Computed values

Crystal, Space group, Method, Result
Ba3MgPtO6, R-3c, r2SCAN, computed minimum vertical gap between the valence and conduction bands 3.13 eV; computed Eg (with SOC) 2.98 eV
Li2Ba4Cd3As6, Cmcm, HSE06, computed minimum vertical gap between the valence and conduction bands 1.03 eV; computed Eg (with SOC) 0.94 eV
Sc2GeS4, Pnma, HSE06, computed minimum vertical gap between the valence and conduction bands 1.95 eV; computed Eg (with SOC) 1.87 eV
Cs3Rb2AuBi2, R-3m, HSE06, computed minimum vertical gap between the valence and conduction bands 1.46 eV; computed Eg (with SOC) 0.67 eV; computed SOC-corrected minimum direct gap 1.06 eV